DFT results

Q: What does GLLB-SC give for trigonal SrBi2O6 (P-31m) (P = 7.5 GPa)?
A: The direction-averaged hole mass mh (harmonic mean) is 4.122 mₑ.

Task: estimate the PBEsol result for rhombohedral V4W (R-3m) (P = 3 GPa).
Answer: V/N 13.3 Å³/atom

Q: What does evGW@r2SCAN give for tetragonal Rb3AlF6 (I4/m)?
A: The calculated band gap is 11.39 eV.

Task: estimate the r2SCAN+D3(BJ) result for triclinic C16H22N2O4S (P1) (P = 4 GPa).
Answer: me* 0.72 mₑ